Computed values

orthorhombic RbAg₂F₆ (Aea2) by r2SCAN meta-GGA → mass per unit volume 4.80 g/cm3, energy above the lowest-energy combination of other phases 56 meV/atom, cohesive energy 2.97 eV atom⁻¹
triclinic BaPb₂(PF₆)F₅ (P-1) by r2SCAN+rVV10 → E_form -3.1 eV atom⁻¹
monoclinic Ag₂HgP₂ (C2/m) by r2SCAN+rVV10 → cell volume per atom 21 A^3/atom
tetragonal RbMn₂CuAs₂ (P4/nmm) by r2SCAN+rVV10 → cell volume per atom 21 A^3/atom
Sr2FeSbO6 (P21/c) by HSE06 hybrid DFT → Eg (HSE06) 2.37 eV
monoclinic AgMnTeO₆ (C2) by DFT (PBE) → maximum local magnetic moment 2.16 μ_B, magnetic polarization J 0.21 T, Fermi-level spin polarization magnitude 66 %, lowest energy among non-FM spin configurations, referenced to FM 23.8 meV per magnetic atom
orthorhombic CsRaCl₃ (Pnma) by r2SCAN+rVV10 → mass per unit volume 4.23 g/cm3, energy above the lowest-energy combination of other phases 41 meV/atom, cohesive energy 3.95 eV atom⁻¹
rhombohedral Ti₁₅Ga₂Sn₃ (R3m) by DFT (PBE) → incompressibility 116 GPa
tetragonal Ba₃MnNbO₇ (I4mm) by r2SCAN+U (remark: the magnetic order is undecided) → total magnetic moment per atom 0.3 μ_B/atom
orthorhombic SrZn₂OS₂ (Pmn2₁) by DFT (PBE) → mass per unit volume 4.11 g/cm3, energy above the lowest-energy combination of other phases -24 meV/atom, cohesive energy 3.67 eV atom⁻¹
hexagonal EuPt₄Cu (P-6m2) by r2SCAN+U → total-energy difference between valence configurations (trivalent minus divalent) 0.37 eV per ion, volume contraction on going from the divalent to the trivalent state 1.7 %
tetragonal KAgF₂ (P4/mmm) by r2SCAN+rVV10 → total magnetic moment per atom 0.0 μ_B/atom